r2SCAN+U run on YCr₂MoO₆ (space group R3, rhombohedral) finished: mean Y Bader volume = 12.3 Å3, mean Cr Bader volume = 7.8 Å3, mean Mo Bader volume = 12.8 Å3, mean O Bader volume = 11.9 Å3
DFT (r2SCAN) run on NiPtZn₂ (space group Pmmn, orthorhombic) finished: mean Ni Bader volume = 11.8 Å3, mean Pt Bader volume = 19.0 Å3, mean Zn Bader volume = 10.6 Å3
DFT (r2SCAN) run on Mn2CoGa (space group Imm2) finished: mean Mn Bader volume = 12.1 Å3, mean Co Bader volume = 13.5 Å3, mean Ga Bader volume = 14.6 Å3
DFT (r2SCAN) run on Y₂ZrInO (space group P4/mmm, tetragonal) finished: mean Y Bader volume = 17.2 Å3, mean Zr Bader volume = 21.4 Å3, mean In Bader volume = 35.7 Å3, mean O Bader volume = 12.0 Å3